Calculated properties

Within r²SCAN, a (14-50) slab of intermetallic Nb6Tc7Al (#148) is found to have a work function Φ of 4.5 eV. Within r²SCAN, the (0001) surface of Sc2Zr7N10 (P63/mmc) is found to have a work function Φ of 6.5 eV. A (101) slab of intermetallic BaLaAu3 (#63) was studied in r²SCAN, where its work function Φ equals 2.8 eV. A (0001) slab of CsSc3Th2S6 (cesium scandium thorium sulfide) (#164) was studied in r²SCAN, where its work function Φ equals 1.9 eV.